Calculated properties

tetragonal HgMn4O5 in I4/m, on the lattice of Cd4HgO5; hybrid DFT (HSE06); net magnetization: 1.88 μB/atom